First-principles data

Compound & Space group & Theory & ⟨γ⟩_Wulff (MLIP-only slab relaxation) [J/m^2] & Wulff area fraction of the predominant crystal form, from slabs optimized solely with a machine-learned interatomic potential [%] & Wulff shape flatness (slabs relaxed with an MLIP only) & Elongation of the equilibrium crystal shape from slabs relaxed only with a machine-learning interatomic potential & Sphericity Ψ of the Wulff construction from MLIP-relaxed slabs without DFT relaxation \\
\hline
orthorhombic CsAuUSe$_{3}$ (cesium gold uranium selenide) & Cmcm & PET-OMat, on slabs that it relaxed and DFT didn't & 0.22 & 39 & 2.37 & 1.08 & 0.80 \\